DFT results

Compound & Space group & Case & Functional & Remark & Result \\
\hline
Sr$_5$Sn$_2$ intermetallic & C2/c, #15 & (001)-oriented surface, thickness t = 12.6 Å & DFT (r2SCAN) & - & surface energy 0.65 J/m2 \\
BaPdInSn2 & I4mm & - & DFT (r2SCAN) & - & calculated band gap 0.00 eV \\
Mo$_2$VSe$_2$Te$_4$ & P3m1, #156 & - & DFT (r2SCAN) & doubtful: the moment doesn't fit the electron count, so bands are partly filled on this k-mesh & largest spin moment on one atom 1.267 μB \\
Lu$_2$W$_3$O$_{12}$ (lutetium tungstate) & C2/c, #15 & - & B1WC & - & median energy of the optical transitions 9.525 eV \\
CrTi$_2$ZrN$_4$ (chromium titanium zirconium nitride) & R3m, #160 & (11$\bar{2}$0)-oriented surface, thickness t = 6.1 Å & DFT (PBEsol) & - & density of states within about 0.2 eV of the Fermi level 0.522 states/eV per atom; spin polarisation near the Fermi level 8.73 % \\
Sr3CaAl8 & Cm & neutral Al vacancy (site 1 of 4), 36-atom cell, from the pure elements & DFT (r2SCAN) & - & formation energy 1.37 eV \\
ZnSn$_2$ intermetallic & Fm$\bar{3}$m, #225 & point defect Cu$_{Zn}$, 1-in-8 replacement & DFT (r2SCAN) & - & substitution energy -0.14 eV \\
Ti$_2$Zr$_2$MoC$_5$ (titanium zirconium molybdenum carbide) & R3m, #160 & neutral point defect Zr$_{Mo}$, supercell size: 40 atoms & hybrid DFT (HSE06) & - & density of states within about 0.4 eV of the Fermi level 0.173 states/eV per atom \\
RbCl & R3m & S substituting for Cl (site 2 of 2), 1 in 14 & DFT (r2SCAN) & doubtful: two programs disagree under PBEsol & largest spin moment on one atom 0.864 μB \\
ordered Cs$_{0.5}$Rb$_{3.5}$AsI & Pm, #6 & - & DFT (PBEsol) & - & energy of mixing from Cs4AsI and Rb4AsI in the R-3m structure 4.667 meV/atom \\
Cu$_5$Si (pentacopper silicide) & P$\bar{6}$2m, #189 & neutral point defect V$_{Cu}$ (next to 10 Cu and 2 Si), supercell size: 36 atoms & vdW-DF2 & - & density of states within about 0.4 eV of the Fermi level 0.331 states/eV per atom \\
Zr$_2$TiS$_6$ (zirconium titanium sulfide) & P$\bar{3}$m1, #164 & neutral point defect V$_{S}$ (site 2 of 3), relative to the pure elements, supercell of 36 atoms & rVV10 & - & formation energy 3.68 eV \\